First-principles data

* the reaction RuH* + H* → Ru* + H2* on Ru(0001): rev-vdW-DF2 Ru-H distance in the transition state (breaking bond) 2.98 Å, H-H distance in the transition state (forming bond) 1.13 Å, magnitude of the transition state's imaginary frequency (rigid slab) 703 cm-1, net Bader charge on the adsorbate in the transition state -0.17 e, zero-point correction to the forward barrier -0.06 eV